{"formula": "YSc2WHf3N8", "sg": "C2/m", "xc": "vdW-DF-C09", "remark": "doubtful: it includes the strain energy of another functional's geometry", "heat of formation [eV per atom]": -1.99}
{"formula": "monoclinic scandium copper germanide Sc2Cu6Ge", "sg": "No. 12", "xc": "PBEsol", "heat of formation [eV per atom]": -0.25}
{"formula": "tetragonal scandium zirconium silicide ScZrSi", "sg": "No. 129", "xc": "PBEsol", "heat of formation [eV per atom]": -0.67}
{"formula": "Li2BaSiSTe3", "sg": "Cm", "xc": "r²SCAN", "heat of formation [eV per atom]": -1.17}
{"formula": "orthorhombic Zr3Ni4Ge2Si2", "sg": "No. 71", "xc": "PBEsol", "heat of formation [eV per atom]": -0.91}
{"formula": "tetragonal intermetallic TiMnRh2", "sg": "No. 123", "xc": "SevenNet-l3i5 (machine-learned potential)", "heat of formation [eV per atom]": -0.62}
{"formula": "monoclinic titanium niobium carbide Ti3Nb2C4", "sg": "No. 12", "xc": "HSE06", "remark": "doubtful: it includes the strain energy of another functional's geometry", "heat of formation [eV per atom]": -0.91}
{"formula": "monoclinic scandium tungsten carbide Sc2W2C3", "sg": "No. 12", "xc": "vdW-DF3-opt1", "remark": "doubtful: it includes the strain energy of another functional's geometry", "heat of formation [eV per atom]": -0.53}
{"formula": "triclinic Cu2In2TeSeS2", "sg": "No. 1", "xc": "PBEsol", "heat of formation [eV per atom]": -0.37}
{"formula": "orthorhombic intermetallic GdY2Ag3In3", "sg": "No. 38", "xc": "PET-OMat-S (machine-learned potential)", "heat of formation [eV per atom]": -0.44}
{"formula": "tetragonal Ca4MnCu5Ni2As8", "sg": "No. 121", "xc": "PBEsol", "heat of formation [eV per atom]": -0.55}
{"formula": "CaPt2AlGe", "sg": "P4/nmm", "xc": "r²SCAN", "heat of formation [eV per atom]": -0.99}
{"formula": "Cd3Zn2Se3TeS", "sg": "Cm", "xc": "r²SCAN", "heat of formation [eV per atom]": -0.73}
{"formula": "orthorhombic intermetallic Sc2CuAuGa2", "sg": "No. 26", "xc": "PET-MAD-S 1.6 (machine-learned potential)", "heat of formation [eV per atom]": -0.69}
{"formula": "tetragonal rubidium sodium rhenium oxide RbNa2ReO4", "sg": "No. 82", "xc": "r²SCAN", "heat of formation [eV per atom]": -1.76}
{"formula": "cubic GeC2N4", "sg": "No. 224", "xc": "MACE-MPA-0 (machine-learned potential)", "heat of formation [eV per atom]": 0.18}